| Compound | Symmetry | System | Theory | Ionization potential [eV] |
|---|---|---|---|---|
| ilmenite CdTiO3 | R-3 | (0001) surface | r²SCAN | 5.81 |
| (100)-oriented Sc2RbF7 surface | Cmmm, no. 65 | - | r²SCAN | 9.34 |
| K2BiF5 | Pnma | (210) surface | r2SCAN+rVV10 | 6.16 |
| (001)-oriented GaHg2AgSe4 surface | I-42m, no. 121 | - | r2SCAN+rVV10 | 5.48 |